compound & system & theory & remark & bonded Mo–H distance [angstrom] & bonded Mo–O distance [angstrom] & shortest Mo-Mo bond distance [angstrom] & longest Mo-Mo bond distance [angstrom] & d(Mo–O_ads) [angstrom] \\
\hline
Mo(110) with half a monolayer of O adsorbed at three-fold hollows in a (2×1) pattern & surface Mo atom (bonded to H, O and 10 Mo, and to O of the adsorbate; 1.1 Å below the adsorbate-free surface's top heavy atom) beside reacted CF3COOH (split into C2F3O2 (on Mo) and H (on Mo)), coverage 0.89 per nm² & r2SCAN+rVV10 & other products may be lower & 1.85 & 2.07 & 2.64 & 3.24 & 2.34 \\